DFT results

r2SCAN+rVV10 run on clean bixbyite In2O3(111) surface, N atom (bonded to 2 C and Hf; one of 2 alike) of intact adsorbed Hf(NMe2)4, θ = 0.56 nm⁻² finished: shortest N-C bond distance = 1.45 angstrom, longest N–C bond length = 1.46 angstrom, interatomic distance between bonded N and Hf atoms = 2.08 angstrom, z − z(top heavy atom of the adsorbate-free surface) = 3.7 angstrom
r2SCAN+rVV10 run on Si(100)-(2×1), with one OH and one H on each dimer, and every OH on the same side of the row, N atom (bonded to 2 C and Al; one of 2 alike) of intact adsorbed Al(NMe2)3, coverage 0.85 per nm² (remark: the surface is metastable, as it has a lower form; at best metastable, as a reacted form is lower) finished: shortest N-C bond distance = 1.44 angstrom, longest N–C bond length = 1.45 angstrom, interatomic distance between bonded N and Al atoms = 1.80 angstrom, z − z(top heavy atom of the adsorbate-free surface) = 2.1 angstrom
r2SCAN+rVV10 run on hydroxylated alpha-phase Al2O3 (0001) with 15.3 × 10¹⁴ bridging OH groups per cm², N atom (bonded to 3 C and Al) of intact adsorbed AlH3(NEtMe2), θ = 0.73 nm⁻² finished: shortest N-C bond distance = 1.47 angstrom, longest N–C bond length = 1.48 angstrom, interatomic distance between bonded N and Al atoms = 2.23 angstrom, z − z(top heavy atom of the adsorbate-free surface) = 4.3 angstrom
r2SCAN+rVV10 run on monoclinic HfO2(-111) hydroxylated to 2.3 bridged and 2.3 terminal OH groups/nm², N atom (in C10H24N3W; bonded to 2 C and W, and to Hf of the surface) of the adsorbed product of the step O-H* + W(NtBu)2(NMe2)2 → O-W(NtBu)2(NMe2)* + HNMe2, θ = 0.76 nm⁻² (remark: the product may have lower forms) finished: shortest N-C bond distance = 1.47 angstrom, longest N–C bond length = 1.49 angstrom, interatomic distance between bonded N and W atoms = 2.08 angstrom, N–Hf bond length to the surface = 2.49 angstrom, z − z(top heavy atom of the adsorbate-free surface) = 0.7 angstrom
r2SCAN+rVV10 run on amorphous SiO2 bearing 4.1 fluorine atoms per square nanometer, N atom (bonded to 3 C; one of 2 alike) of intact adsorbed 1,3-dimethylimidazol-2-ylidene, θ = 0.69 nm⁻² (remark: one small patch, and a learned potential made the glass; the surface is metastable, as it has a lower form) finished: shortest N-C bond distance = 1.36 angstrom, longest N–C bond length = 1.46 angstrom, z − z(top heavy atom of the adsorbate-free surface) = -0.8 angstrom
r2SCAN+rVV10 run on pristine Al(111), N atom (bonded to 2 C and Hf, and to Al of the surface) of intact adsorbed HfCp(NMe2)3, θ = 0.91 nm⁻² finished: shortest N-C bond distance = 1.48 angstrom, longest N–C bond length = 1.49 angstrom, interatomic distance between bonded N and Hf atoms = 2.28 angstrom, N–Al bond length to the surface = 2.06 angstrom, z − z(top heavy atom of the adsorbate-free surface) = 2.9 angstrom
r2SCAN+rVV10 run on a-InGaZnO4 functionalized with OH at 6.9 groups/nm², N atom (in C4H13N2OSn; bonded to 2 C and Sn, and to Ga of the surface) of the adsorbed product of the step O-Sn(NMe2)3* + H2O → O-Sn(NMe2)2(OH)* + HNMe2 (earlier: Sn(NMe2)4 binds at O-H and loses NMe2 as HNMe2), θ = 0.86 nm⁻² (remark: one small patch, and a learned potential made the glass; the surface is metastable, as it has a lower form; the product may have lower forms) finished: shortest N-C bond distance = 1.47 angstrom, longest N–C bond length = 1.48 angstrom, interatomic distance between bonded N and Sn atoms = 2.23 angstrom, N–Ga bond length to the surface = 1.96 angstrom, z − z(top heavy atom of the adsorbate-free surface) = 0.7 angstrom